Calculated properties

TiCuGeSb (P4/nmm, #129) | r2SCAN+rVV10 | mass density: 7.47 g/cm³ | E_compound − E_competing phases: 81 meV/atom | atomization energy per atom: 4.27 eV atom⁻¹ | electronic DOS g(EF): 0.23 per eV per atom
Na2Mg3Sn2 (Ibam, #72) | r²SCAN | mass density: 3.40 g/cm³ | E_compound − E_competing phases: -2 meV/atom | atomization energy per atom: 2.25 eV atom⁻¹
Fe2GeSe4 (Pma2) | r2SCAN+rVV10 | mass density: 5.20 g/cm³ | E_compound − E_competing phases: 27 meV/atom | atomization energy per atom: 3.85 eV atom⁻¹ [experiment: Fe2GeSe4 (orthorhombic, Pnma): density 5.42 g/cm³ (X-ray density)]
Cr3O8 (Pnnm, #58) | r²SCAN | mass density: 3.08 g/cm³ | E_compound − E_competing phases: 37 meV/atom | atomization energy per atom: 4.81 eV atom⁻¹
BaNi6C2 (Fd-3m) | r2SCAN+rVV10 | mass density: 7.13 g/cm³ | atomization energy per atom: 5.22 eV atom⁻¹ | electronic DOS g(EF): 0.57 per eV per atom
Cs3CoF6 (Fm-3m) | r²SCAN | mass density: 4.77 g/cm³ | E_compound − E_competing phases: -21 meV/atom | atomization energy per atom: 3.94 eV atom⁻¹
OsAl3 (P6_3/mmc, #194) | r²SCAN | mass density: 7.31 g/cm³ | E_compound − E_competing phases: 5 meV/atom | atomization energy per atom: 5.24 eV atom⁻¹ | electronic DOS g(EF): 0.24 per eV per atom
LiMnF4 (C2/m, #12) | r2SCAN+rVV10 | mass density: 3.61 g/cm³ | E_compound − E_competing phases: 6 meV/atom | atomization energy per atom: 4.44 eV atom⁻¹